Calculated properties

Task: estimate the r2SCAN + T-matrix and Boltzmann transport result for germanium substituting for carbon in 3C-SiC in F-43m (charge +2, 2 unpaired electrons, no free-carrier scattering, 1e20 defects/cm³) (remark: this method missed its lab check on dopants that give free carriers; leaves out scattering by the defect's spin or reorientation; may not be converged in the phonon mesh; rough, as its electronic state depends on the k-points).
Answer: lattice thermal conductivity κL at 300 K in the mass-only approximation for defect scattering 239 W m-1 K-1